Calculated properties

clean monoclinic ZrO2(-111) surface, C atom (bonded to 2 F and C, and to O of the surface) of intact adsorbed hexafluorobutadiene, surface coverage 0.75 nm⁻² by HSE06 ΔSCF on r2SCAN+rVV10 geometries (remark: its lab check passed, but had no case like this; at best metastable, as a reacted form is lower) → core-level C 1s binding energy (from the vacuum level of the adsorbate-free surface, calibrated to one measured line) 296.18 eV
Zr–O bond cleavage in Zr(OH)3-OZr(OH)3 (a cluster model of ZrO2) by F⁻ in aqueous solution, 2 additional explicit water molecules, 1 M etchant, pathway in which the metal first binds the incoming group by ωB97M-V/SMD//B3LYP-D4 (remark: this method missed its lab check; includes the metal's uptake of water; the metal may hold too few waters; forms with a further bridge, which can be much lower, were left out) → Gibbs energy of the product complex relative to the separated reactants (25 °C) -47.0 kJ/mol
Mo(C6H6)2(g) + 2 SiH4(g) → MoSi2(s) + C6H6(g) + 3 C2H2(g) + 4 H2(g) by RPBE//rev-vdW-DF2 (remark: this method missed its lab check, putting depositions too far uphill) → electronic reaction energy 3.38 eV, reaction free energy with each gas at 1 bar (200 °C) -0.39 eV, reaction free energy with each gas at 1 bar (300 °C) -1.10 eV, reaction free energy with each gas at 1 bar (400 °C) -1.82 eV
reaction Al(CH3)2Cl* → Al(CH3)Cl* + CH3* on Al-terminated RuAl(100) precovered with 2.5 acac per nm², 1.61 nm² cell, acac: acetylacetonate by RPBE//rev-vdW-DF2 (remark: the saddle has no imaginary mode on a rigid slab; any barrier to entering the layer is left out) → energy of the transition state relative to the gas-phase reactant 1.03 eV
hydroxylated β-Ga2O3(010) (5.8 terminal OH/nm², 5.8 bridging OH/nm²), O atom (in C5H7O2; bonded to C; accepting 2 H bonds from O) of reacted acetylacetone (enol) (split into C5H7O2 (on Ga) and H (on O)), surface coverage 0.73 nm⁻² by r2SCAN ΔSCF on r2SCAN+rVV10 geometries (remark: its lab check passed, but had no case like this; other products may be lower) → core-level O 1s binding energy (from the vacuum level of the adsorbate-free surface, calibrated to one measured line) 536.82 eV, core-level O 1s binding-energy shift (relative to the substrate's own line) 1.08 eV, initial-state part of the O 1s shift (relative to the substrate's own line) 0.53 eV, final-state (screening) part of the O 1s shift (relative to the substrate's own line) 0.55 eV
zinc-blende indium monophosphide (space group F-43m, no. 216), In-site Be next to In-site Sn (BeIn–SnIn), charge 0, Cs symmetry, local vibrational mode: the 2nd highest of 6 by HSE06 at r2SCAN's lattice → harmonic wavenumber (64-site cell, one k-point) 453 cm-1
N on O's site with added H near the interface of amorphous Al2O3 on β-Ga2O3(-201), β-Ga2O3, d = 3.3 Å from interface 1 by HISS (remark: one site in one model; a metastable level in HSE06; the passivant doesn't stay bonded at the defect; the same calculation in HSE06 missed its lab check) → transition level above valence band of β-Ga2O3 (+2/+1) 2.23 eV, transition level above valence band of β-Ga2O3 (+1/0) 1.46 eV
tetragonal (P42/nmc) Hf0.5Zr0.5O2 with Tb on 12.5% of the cation sites and compensating vacancies on 3.12% of the O sites, stress-free, one quasi-random Hf14Zr14Tb4O62 cell by r2SCAN+rVV10 (remark: this method missed its lab check; the tetragonal cell is distorted, and is tetragonal only on average; nearer to cubic than to tetragonal) → energy relative to the polar Pca21 phase -25.6 meV per formula unit